## SiH2I2 on CO-covered, Si-terminated CoSi2(111) (CO coverage 3.6 nm⁻²), 1.12 nm² cell
rev-vdW-DF2 results
remark: this method missed its lab check on clean surfaces
E_ads (negative if bound): -0.59 eV
coverage-induced change in adsorption energy from the clean surface (positive if weaker): -0.06 eV

## adsorbed SiH4 on the mixed Ni/Si-terminated (111) surface of NiSi with an ethylcyclopentadienyl (EtCp) precoverage of 1.9 per nm², 1.54 nm² cell
optB88-vdW//rev-vdW-DF2 results
remark: the same calculation in rev-vdW-DF2 missed its lab check on clean surfaces; an adsorbed state may be short-lived
E_ads (negative if bound): -0.38 eV

## ZrCp(NMe2)3 adsorbed on bare monoclinic HfO2(001), coverage 0.95 per nm², intact
ωB97M-V//r2SCAN+rVV10 results
remark: not checked against measurements; partly dissociated, with a bond stretched by over 18%; the surface is metastable, as it has a lower form; a bond of the surface opens
adsorption energy E_ads (negative = exothermic): -4.63 eV

## MeOH adsorbed on bare TaC(100), coverage 0.78 per nm², intact
r2SCAN+rVV10 results
remark: this method missed its lab check
adsorption energy E_ads (negative = exothermic): -1.00 eV

## Al(C2H5)3 on the Al-terminated (100) surface of NiAl
optB88-vdW//rev-vdW-DF2 results
remark: the same calculation in rev-vdW-DF2 missed its lab check; some starts fell apart, so it may be short-lived
E_ads (negative if bound): -1.53 eV
formation energy referenced to solid Al and gas-phase CH4 and H2: 2.67 eV

## I adatom on the Ru(0001) surface with an initial CH2CHCHCH2 areal density of 2.0 nm⁻², 1.02 nm² cell
rev-vdW-DF2 results
remark: this method missed its lab check on clean surfaces
E_ads (negative if bound): -3.68 eV
coverage-induced change in adsorption energy from the clean surface (positive if weaker): 0.02 eV

## MoCl5(ads) on CO-precovered Mo(110) with a CO areal density of 5.3 × 10^14 cm⁻², 1.12 nm² cell
optB88-vdW//rev-vdW-DF2 results
remark: the same calculation in rev-vdW-DF2 missed its lab check on clean surfaces; an adsorbed state may be short-lived; it may split as it lands
E_ads (negative if bound): -5.77 eV
coverage-induced change in adsorption energy from the clean surface (positive if weaker): 0.41 eV

## Hacac on Rh(100), Hacac: acetylacetone (enol)
optB88-vdW//rev-vdW-DF2 results
remark: the same calculation in rev-vdW-DF2 missed its lab check
E_ads (negative if bound): -2.11 eV
formation energy w.r.t. CH4(g) + H2O(g) + H2(g): 3.12 eV

## Si2H6 adsorbed on fluorinated rutile TiO2(110), with 5.2 terminal F and 5.2 bridging F per nm², coverage 0.87 per nm², intact
RPBE-D3//r2SCAN+rVV10 results
remark: not checked against measurements; depends on the slab's thickness; the surface is metastable, as it has a lower form; at best metastable, as a reacted form is lower in r2SCAN+rVV10
adsorption energy E_ads (negative = exothermic): -0.27 eV

## hexafluorobutadiene adsorbed on Ge(100)-(2×1), with one Cl on each dimer atom, coverage 0.78 per nm², intact
RPBE-D3//r2SCAN+rVV10 results
remark: not checked against measurements
adsorption energy E_ads (negative = exothermic): -0.22 eV

## SiH3CH3 on N(CH3)2-covered, Si-terminated TaSi2(10-12) (N(CH3)2 coverage 3.9 nm⁻²), 1.53 nm² cell
optB88-vdW//rev-vdW-DF2 results
remark: the same calculation in rev-vdW-DF2 missed its lab check on clean surfaces; an adsorbed state may be short-lived
E_ads (negative if bound): -0.38 eV

## O3 on GaN(0001) with Cl:top-Ga = 3:4, coverage 0.95 per nm², intact
HSE06-D3//r2SCAN+rVV10 results
remark: not checked against measurements; distant slab atoms move, so it may depend on the cell's size; the slab has an unscreened polarization field; at best metastable, as a reacted form is lower in r2SCAN+rVV10
adsorption energy E_ads (negative = exothermic): 0.12 eV